a-Al2O3 slab with 7.2 surface OH per nm², bis(cyclopentadienyl)dihydridomolybdenum adsorbed on a full inhibitor layer of (dimethylamino)trimethylsilane (bound by SiMe3(NMe2) + H* → SiC3H9* + C2H7N; 2.7 per nm²), less one molecule per cell,, 1.11 nm² cell / transition-state theory on ωB97M-V//r2SCAN+rVV10 (remark: not checked against measurements; one patch of a glass that a learned potential made; the slab has a lower form; with estimated vibrations) / activation energy for molecular desorption from the Arrhenius equation at 250 °C: 0.89 eV / 150 °C rate constant for desorption as the intact molecule, as log10(k/s⁻¹): 6.5 / 250 °C rate constant for desorption as the intact molecule, as log10(k/s⁻¹): 8.5 / 350 °C rate constant for desorption as the intact molecule, as log10(k/s⁻¹): 9.9
a-SiO2 slab with 4.1 surface OH per nm², methoxo(methyl)bis(methylcyclopentadienyl)hafnium adsorbed on a full inhibitor layer of bis(dimethylamino)dimethylsilane (bound by SiMe2(NMe2)2 + H* → SiC4H12N* + C2H7N; 2.1 per nm²), less one molecule per cell,, 1.45 nm² cell / transition-state theory on optB88-vdW//r2SCAN+rVV10 (remark: not checked against measurements; one patch of a glass that a learned potential made; the reference layer relaxed to a lower form; the slab has a lower form; with estimated vibrations) / activation energy for molecular desorption from the Arrhenius equation at 250 °C: 1.13 eV / 150 °C rate constant for desorption as the intact molecule, as log10(k/s⁻¹): 5.2 / 250 °C rate constant for desorption as the intact molecule, as log10(k/s⁻¹): 7.8 / 350 °C rate constant for desorption as the intact molecule, as log10(k/s⁻¹): 9.6
clean (110) surface of tungsten, HfCl4 adsorbed on a full inhibitor layer of 1,3-diisopropylimidazol-2-ylidene (bound by IiPr → C9H15N2* + ½ H2; 1.3 per nm²), less one molecule per cell,, 1.48 nm² cell / transition-state theory on r2SCAN+rVV10 (remark: not checked against measurements; with estimated vibrations) / activation energy for molecular desorption from the Arrhenius equation at 250 °C: 3.21 eV / log10 of the pre-exponential factor for molecular desorption in s⁻¹ at 250 °C: 18.3 / 150 °C rate constant for desorption as the intact molecule, as log10(k/s⁻¹): -20.0 / 250 °C rate constant for desorption as the intact molecule, as log10(k/s⁻¹): -12.6 / 350 °C rate constant for desorption as the intact molecule, as log10(k/s⁻¹): -7.7
clean (0001) surface of ruthenium, RuO4 adsorbed on a full inhibitor layer of benzotriazole (bound by benzotriazole → C6H5N3*; 1.9 per nm²), less one molecule per cell,, 1.57 nm² cell / transition-state theory on optB88-vdW//r2SCAN+rVV10 (remark: not checked against measurements; its electronic state is in doubt; with estimated vibrations) / activation energy for molecular desorption from the Arrhenius equation at 250 °C: 3.99 eV / 150 °C rate constant for desorption as the intact molecule, as log10(k/s⁻¹): -29.8 / 250 °C rate constant for desorption as the intact molecule, as log10(k/s⁻¹): -20.7 / 350 °C rate constant for desorption as the intact molecule, as log10(k/s⁻¹): -14.5
a-HfO2 slab with 6.7 surface OH per nm², HfI4 adsorbed on a full inhibitor layer of (dimethylamino)trimethylsilane (bound by SiMe3(NMe2) + H* → SiC3H9* + C2H7N; 2.5 per nm²), less one molecule per cell,, 1.19 nm² cell / transition-state theory on HSE06-D3(BJ)//r2SCAN+rVV10 (remark: not checked against measurements; it binds more strongly between the inhibitors; one patch of a glass that a learned potential made; with estimated vibrations) / activation energy for molecular desorption from the Arrhenius equation at 250 °C: 1.91 eV / 150 °C rate constant for desorption as the intact molecule, as log10(k/s⁻¹): -3.5 / 250 °C rate constant for desorption as the intact molecule, as log10(k/s⁻¹): 0.9 / 350 °C rate constant for desorption as the intact molecule, as log10(k/s⁻¹): 3.8
β-phase Si3N4(0001) covered by 6.0 OH and 6.0 NH per nm², (ethylcyclopentadienyl)(pyrrolyl)ruthenium adsorbed, 1.50 nm² cell / transition-state theory on HSE06-D3(BJ)//r2SCAN+rVV10 (remark: not checked against measurements; the slab has a lower form) / activation energy for molecular desorption from the Arrhenius equation at 250 °C: 1.01 eV / 150 °C rate constant for desorption as the intact molecule, as log10(k/s⁻¹): 6.2 / 250 °C rate constant for desorption as the intact molecule, as log10(k/s⁻¹): 8.5 / 350 °C rate constant for desorption as the intact molecule, as log10(k/s⁻¹): 10.1 / 450 °C rate constant for desorption as the intact molecule, as log10(k/s⁻¹): 11.2
clean (110) surface of molybdenum, MoCl5 adsorbed on a full inhibitor layer of HCOOH (bound by HCOOH → CHO2* + ½ H2; 7.2 per nm²), 1.54 nm² cell / transition-state theory on r2SCAN+rVV10 (remark: not checked against measurements; each molecule is taken to wait as the bound ion; the adsorbed precursor is ionized, so this holds only at about one per cell; with estimated vibrations) / activation energy for molecular desorption from the Arrhenius equation at 400 °C: 1.64 eV / log10 of the pre-exponential factor for molecular desorption in s⁻¹ at 400 °C: 16.8 / 250 °C rate constant for desorption as the intact molecule, as log10(k/s⁻¹): 1.0 / 400 °C rate constant for desorption as the intact molecule, as log10(k/s⁻¹): 4.5 / 550 °C rate constant for desorption as the intact molecule, as log10(k/s⁻¹): 6.8
bare TiN(100), tricarbonyl(1,3-cyclohexadiene)ruthenium adsorbed, 1.16 nm² cell / transition-state theory on r2SCAN+rVV10 (remark: not checked against measurements) / activation energy for molecular desorption from the Arrhenius equation at 250 °C: 1.56 eV / log10 of the pre-exponential factor for molecular desorption in s⁻¹ at 250 °C: 20.3 / 150 °C rate constant for desorption as the intact molecule, as log10(k/s⁻¹): 1.8 / 250 °C rate constant for desorption as the intact molecule, as log10(k/s⁻¹): 5.3 / 350 °C rate constant for desorption as the intact molecule, as log10(k/s⁻¹): 7.7 / 450 °C rate constant for desorption as the intact molecule, as log10(k/s⁻¹): 9.4